Calculated properties

At the r2SCAN meta-GGA level, IrEuSr3O6 [R-3c] shows a volume of 14.5 Å³ per atom.
At the r²SCAN+U+rVV10 level, W4PCl11 [P1] shows a volume of 24.9 Å³ per atom.
At the r2SCAN meta-GGA level, La2Mg4PdAg [Amm2] shows a volume of 24.6 Å³ per atom.
According to r2SCAN meta-GGA, Co3MgSc4 [P4/mmm] has a volume of 17.7 Å³ per atom.
According to r2SCAN meta-GGA, Al3Cu2IrHf3 [P-62m] has a volume of 16.4 Å³ per atom.
At the r2SCAN meta-GGA level, AlPd6Sc5 [Immm] shows a volume of 17.2 Å³ per atom.
At the r2SCAN meta-GGA level, FrLiSnF6 [P312] shows a volume of 18.8 Å³ per atom.
According to r²SCAN+rVV10, SrF [P4/nmm] has a volume of 26.7 Å³ per atom.
According to r2SCAN meta-GGA, K3NaMg2Sn2 [Pm] has a volume of 37.2 Å³ per atom.
According to r²SCAN+rVV10, TiCu3CsSe4 [P21/m] has a volume of 24.0 Å³ per atom.
At the r2SCAN meta-GGA level, Ag2NaK3H6 [P-3m1] shows a volume of 19.2 Å³ per atom.
According to r2SCAN meta-GGA, In2YCa [P4/mmm] has a volume of 27.3 Å³ per atom.
At the r2SCAN meta-GGA level, Cr2Ce5S12 [C2/m] shows a volume of 23.4 Å³ per atom.
According to r2SCAN meta-GGA, Pd4MnSr2As3 [P-4m2] has a volume of 19.8 Å³ per atom.
According to r²SCAN+rVV10, Ba6SbAs2P [P21/c] has a volume of 42.3 Å³ per atom.
At the r²SCAN+rVV10 level, PdFrTe [C2/m] shows a volume of 36.5 Å³ per atom.
According to r²SCAN+U, EuVP2O8 [C2/m] has a volume of 12.3 Å³ per atom.
According to r2SCAN meta-GGA, CaSbF6 [R-3] has a volume of 17.5 Å³ per atom.
According to r2SCAN meta-GGA, BaCu4Ga4 [I4/m] has a volume of 18.1 Å³ per atom.
According to r²SCAN+rVV10, TiHf2Te4 [C2/m] has a volume of 25.9 Å³ per atom.
According to r2SCAN meta-GGA, CdLiNa2Cl5 [Cmc21] has a volume of 22.9 Å³ per atom.
According to r²SCAN+rVV10, TbPbRbCl6 [P-31c] has a volume of 33.7 Å³ per atom.
According to r2SCAN meta-GGA, La2Ge3 [P-1] has a volume of 25.2 Å³ per atom.
According to r2SCAN meta-GGA, ScZrF6 [Fm-3m] has a volume of 17.6 Å³ per atom.
According to r2SCAN meta-GGA, Pt9Y2Ca [R-3m] has a volume of 18.4 Å³ per atom.
According to r²SCAN+U, FePbAgF6 [P42nm] has a volume of 16.1 Å³ per atom.
At the r2SCAN meta-GGA level, Ti5Zn2In [I4/mmm] shows a volume of 16.8 Å³ per atom.
At the r²SCAN+rVV10 level, Ag2SiTeS4 [P1] shows a volume of 21.8 Å³ per atom.
At the r²SCAN+rVV10 level, Fr2OHBr [P21/m] shows a volume of 31.4 Å³ per atom.
At the r2SCAN meta-GGA level, CuScGeSe3 [Cmcm] shows a volume of 21.9 Å³ per atom.
According to r2SCAN meta-GGA, InCu10La [Pmmm] has a volume of 14.6 Å³ per atom.
According to r2SCAN meta-GGA, Au2RhZr [P4/nmm] has a volume of 17.3 Å³ per atom.